Calculated properties

Formula	Case	Theory	Remark	Result
(Mg, W) co-doped monoclinic Hf<sub>0.5</sub>Zr<sub>0.5</sub>O<sub>2</sub> (P21/c) with 3.12% Mg and 3.12% W on the cation sites	zero pressure, one Hf<sub>15</sub>Zr<sub>15</sub>MgWO<sub>64</sub> SQS	r2SCAN+rVV10	-	ECN of Mg 6.1; mean Mg bond length 2.139 angstrom; ECN of Hf 6.7; mean Hf bond length 2.126 angstrom; ECN of Zr 6.7; mean Zr bond length 2.136 angstrom
amorphous Al2O3 with 7.2 OH per nm²	tricarbonyl(cycloheptatriene)molybdenum adsorbed on a full inhibitor layer of acetylacetone (enol) (bound by Hacac + OH* → C5H7O2* + H2O; 3.6 per nm²), 1.11 nm² cell	transition-state theory on ωB97M-V//r2SCAN+rVV10	not checked against measurements; one patch of a glass that a learned potential made; the slab has a lower form; with estimated vibrations	activation energy for molecular desorption from the Arrhenius equation at 250 °C 0.66 eV; lg(k<sub>des</sub>/s⁻¹), molecular desorption, T = 150 °C 10.0; lg(k<sub>des</sub>/s⁻¹), molecular desorption, T = 250 °C 11.6; lg(k<sub>des</sub>/s⁻¹), molecular desorption, T = 350 °C 12.6
SiClF adsorbed on Si-terminated MnP-type RhSi(011) (axes b < a < c)	-	rev-vdW-DF2	-	nearest surface Rh distance from adsorbate Si 2.33 angstrom; F-Si bond length of the adsorbed species 1.61 angstrom; Si-Cl bond length of the adsorbed species 2.09 angstrom
single N<sub>2</sub> molecule in an interstitial position in low-density (5.24 g/cm³) amorphous InGaZnO<sub>4</sub>	at a site next to a void, relaxing in charge state 0 to molecular N<sub>2</sub> with one N not bonded to any metal and the other bonded to In at 2.61 Å, Fermi level at the CBM, relative to N<sub>2</sub> gas	r²SCAN	a learned potential made the glass; not checked against measurements; without dispersion; one site in one model	energy required to form the defect in charge state 0 -0.03 eV
a-Al<sub>2</sub>O<sub>3</sub> on bixbyite-type In<sub>2</sub>O<sub>3</sub>(001)	Al atom (bonded to 5 O at 1.84 to 1.96 Å; 5.8 Å into the amorphous Al2O3 from the interface) in a stack	PBEsol ΔSCF on HSE06 geometries	atoms' shifts narrowly missed their lab check; one small model of the interface; the frozen core made Al's shifts 12% off in test molecules	ΔBE(Al 2p) vs. the amorphous Al<sub>2</sub>O<sub>3</sub> interior mean 0.99 eV; ΔE<sub>B</sub>(Al 2p, initial state) relative to the amorphous Al<sub>2</sub>O<sub>3</sub> interior mean 1.00 eV; final-state contribution to the Al 2p core-level shift relative to the mean line inside the amorphous Al<sub>2</sub>O<sub>3</sub> -0.01 eV
Si(100) (2×1) surface with two H per dimer, one on each dimer atom	reaction Si-H* + MoOCl4 → Si-MoOCl3* + HCl (ligand exchange on a hydrogen-ended surface), 1.18 nm² surface cell	r2SCAN+rVV10	-	d(H–Cl) at the TS (bond formed) 1.52 angstrom; d(Mo–Si) at the TS (bond formed) 2.79 angstrom; d(Si–H) at the TS (bond cleaved) 1.84 angstrom; d(Mo–Cl) at the TS (bond cleaved) 2.65 angstrom; lower bound on ν<sub>imag</sub> at the transition state 281 1/cm
clean RuAl(110) surface	C atom (bonded to 2 H and 2 C; C-C 1.48 to 1.52 Å) of intact adsorbed Ru(EtCp)2, 1.00 nm⁻² coverage	RPBE ΔSCF on r2SCAN+rVV10 geometries	not checked against measurements; partly dissociated, with a bond stretched by over 18%; at best metastable, as a reacted form is lower	core-level C 1s binding-energy shift (relative to C bonded to 2 H and 2 C in gaseous Ru(EtCp)2, after adding the adsorbate-free surface's work function) -0.67 eV
polar orthorhombic (Pca21) ZrO2 with Mn on 9.38% of the cation sites and compensating vacancies on 4.69% of the O sites	stress-free, one quasi-random Zr29Mn3O61 cell	r2SCAN+rVV10	not checked against measurements; a more distorted form of the stress-free polar phase is lower	Hill bulk modulus, B<sub>H</sub> 186 GPa; shear modulus (Voigt–Reuss–Hill average) 84 GPa
zirconium adatom on the silicon-terminated (021) face of C49-phase ZrSi<sub>2</sub>	lowest-energy surface reconstruction found within the (1×1) cell	GGA-PBEsol	the same calculation in r2SCAN missed its lab check on pure metals' adatoms; uses lower magnetic states in which it wasn't relaxed	migration energy barrier in the [100] direction 1.08 eV; activation energy for diffusion along [100] (formation + migration), stoichiometric crystal at 300 °C 3.02 eV
amorphous In-Ga-Zn-O (In:Ga:Zn = 1:1:2)	Ga atom (bonded to 4 O at 1.81 to 1.92 Å), quenched, defect-free, sample ID 4	r2SCAN with semicore states	such values missed their lab check; a learned potential made the glass	C_Q(⁷¹Ga) 29.3 MHz
aqueous [In(C<sub>2</sub>H<sub>3</sub>O<sub>2</sub>)(OH)(H<sub>2</sub>O)<sub>4</sub>]⁺ ion	octahedral, singlet, ligand bound by 1 carboxyl O; ligand, in any protonation state: acetate	ωB97M-V/SMD//B3LYP-D4 with no outer waters	-	Wiberg bond order of the In–O(carboxyl) bond 0.39; Wiberg bond order of the In–hydroxide bond 0.60; lowest In–OH2 Wiberg bond index 0.27; largest Wiberg index between indium and any aqua ligand 0.31
the transition state of the gas-phase silylation RhCl(CO)2 + SiH4 → Rh(SiH3)(CO)2 + HCl	singlet path	ωB97X-D3(BJ)	-	r(H–Cl) for the bond being formed 1.45 angstrom; Mayer bond order between the bond-forming H and Cl atoms 0.58